{"formula": "hydrogen-terminated germanium (111) with one Ge-H bond per top-layer atom", "case": "etch step (*Ge)GeHCl2 + HF(g) → *GeH + GeHCl2F(g) (HF breaking the last Ge-Ge back bond), 1.25 nm² surface cell", "xc": "r2SCAN+rVV10", "Ge-F distance at the transition state (a bond that the reaction forms) [Å]": 2.00, "Ge-H distance at the transition state (a bond that the reaction forms) [Å]": 1.79, "fluorine–hydrogen separation in the transition state for the bond that breaks [Å]": 1.26, "scissile Ge–Ge bond length in the transition-state geometry [Å]": 2.82, "TS imag. freq. (lower limit) [cm^-1]": 1016}